Computed values

PBEsol run on In3BP4 (P-43m) finished: electron effective mass = 0.27 m_e